Formula  Symmetry  Functional  Remark  Magnetic moment [Bohr magnetons per atom]
CrFe3  P4/mmm  WC  -  1.43
Cu2MnZrS4  Fmm2  mBEEF  -  0.00
Co4Ni3Cu  No. 10  PBEsol+SOC  -  1.04
CoCu4Ag4  No. 139  r2SCAN  not the ground state  0.22